Simulation summary

r²SCAN+rVV10 gives a free-standing (01$\bar{1}$2)-cut membrane of corundum-structured Ga$_2$O$_3$ (R$\bar{3}$c) comprising 8 cationic layers (1 adsorbed H$_2$O per face per 27 Å² surface unit cell, indices based on a 5.0 × 5.0 × 13.4 Å unit cell) (remark: not checked against measurements) an energy relative to the bulk β (C2/m) phase and free H2O at 0 K of 172.2 meV per cation and an energy of the crystal that it was cut from relative to the bulk β (C2/m) phase of -1.3 meV per cation.